Computed values

| formula | symmetry | case | functional | remark | result |
|---|---|---|---|---|---|
| Hf2CoNiSi2 | No. 160 | +1% strain along [0001], no Poisson relaxation | LDA | - | DOS near EF (about ±0.2 eV) 1.384 states/eV per atom; largest atomic spin magnetic moment 0.001 Bohr magnetons |
| RhCo4 | No. 166 | - | SCAN | - | DOS near EF (about ±0.2 eV) 0.781 states/eV per atom; spin polarization ratio near the Fermi energy -63.52 %; largest atomic spin magnetic moment 1.979 Bohr magnetons |
| MoReS2Se2 | No. 156 | at 3 GPa | GGA-PBE | - | DOS near EF (about ±0.2 eV) 0.425 states/eV per atom |
| Nb4C2PS | P-6m2 | -2.4% biaxial strain in the (0001) plane | LDA | - | DOS near EF (about ±0.2 eV) 0.419 states/eV per atom |
| YCd | No. 221 | - | optB88-vdW | doubtful: the average over energy may be far from the value at the Fermi level itself, and can even change the other way | DOS near EF (about ±0.2 eV) 1.211 states/eV per atom |
| TaOsInZn | No. 99 | at 8 GPa | revTPSS | - | DOS near EF (about ±0.2 eV) 0.635 states/eV per atom; average band velocity magnitude at EF 4.386 10⁵ m/s |
| LuNi2B2C | I4/mmm | +3% biaxial strain in the (001) plane | GGA-PBE | - | DOS near EF (about ±0.2 eV) 0.446 states/eV per atom |
| MgBNi3 | No. 221 | - | GGA-PBEsol | - | DOS near EF (about ±0.2 eV) 0.761 states/eV per atom |
| CoNiAl2 | No. 123 | - | GGA-PBE | - | DOS near EF (about ±0.2 eV) 0.456 states/eV per atom; average band velocity magnitude at EF 4.767 10⁵ m/s; spin polarization ratio near the Fermi energy 18.22 %; largest atomic spin magnetic moment 0.535 Bohr magnetons |
| PtNi3Si4 | Pm | -1.5% biaxial strain in the (001) plane | r²SCAN | - | DOS near EF (about ±0.2 eV) 0.265 states/eV per atom |
| Nb2W2Mo | No. 12 | -2% (001) biaxial strain | rSCAN | - | DOS near EF (about ±0.2 eV) 0.481 states/eV per atom |
| NiGeC | No. 216 | - | BLYP | - | DOS near EF (about ±0.2 eV) 0.463 states/eV per atom; average band velocity magnitude at EF 5.693 10⁵ m/s |